Within r2SCAN, a Zn atom (bonded to 4 O; 2.45 Å from the defect) at an O vacancy holding two H (charge +2; as one H on metal and a hydroxyl; the missing O was bonded to 2 Ga and 1 Zn; nearest metals Ga at 1.8 Å, Zn at 2.0 Å, Ga at 2.7 Å, Zn at 3.1 Å and Zn at 3.6 Å) in low-density amorphous structure of InGaZnO4 at 5.24 grams per cubic centimetre (remark: such values missed their lab check; a learned potential made the glass) is found to have a C_Q (e²qQ/h) of ⁶⁷Zn of -31.6 MHz and an EFG asymmetry parameter η of 0.25. Within LAK on r2SCAN geometries, a Zn atom (bonded to 5 O at 1.94 to 2.15 Å) in a-In-Zn-O (cation ratio In:Zn = 1:3) (pristine, quenched model 2) (remark: such values missed their lab check; a learned potential made the glass) is found to have a C_Q (e²qQ/h) of ⁶⁷Zn of -14.6 MHz.